a mean-field microkinetic model on RPBE//rev-vdW-DF2 (worse than guessing on published processes) run on NiSi thermal ALD with alternating Ni(CO)4 and SiH2I2 pulses, Ni(CO)4 first, on NiSi(111) with mixed Ni–Si termination, doses: 10 Pa for 2 s then 100 Pa for 10 s, with 5 s purges (remark: this model missed its lab check; growth from the precursor alone may be false; the model has no sink for the precursor's carbon, so any that stays limits growth; some by-products' volatility is assumed; no growth of NiSi; that may be false, as this functional puts deposition too far uphill) finished: net growth per cycle (GPC) of Ni at 300 °C = 0.0056 atoms/nm², net growth per cycle (GPC) of Si at 300 °C = 0.0062 atoms/nm², net growth per cycle (GPC) of Ni at 400 °C = 0.00 atoms/nm², net growth per cycle (GPC) of Si at 400 °C = 0.043 atoms/nm²
a mean-field microkinetic model on optB88-vdW//rev-vdW-DF2 (worse than guessing on published processes) run on thermal ALD cycle Ni(CH2CHCH2)2 / purge / H2 / purge for Ni on Ni(111), doses: 10 Pa for 2 s then 100 Pa for 10 s, with 5 s purges (remark: this model missed its lab check; the model has no sink for the precursor's carbon, so any that stays limits growth; unlimited, CVD-like growth from an endless supply of gas, with solid C favoured) finished: net growth per cycle (GPC) of Ni at 300 °C = 18 atoms/nm², net growth per cycle (GPC) of Ni at 400 °C = 78 atoms/nm²